{"compound": "tantalum nitride Ta₅N₆", "space_group": "P6₃/mcm, no. 193", "system": "+1% [112̄0] uniaxial strain", "method": "DFT-PBE", "mean lateral strain ε_lat [%]": -0.248}
{"compound": "intermetallic Co₃Pt₂Ni₃", "space_group": "P4mm, no. 99", "method": "DFT-r2SCAN", "remark": "doubtful: it includes the strain energy of another functional's geometry", "ΔH_f [eV/atom]": -0.08}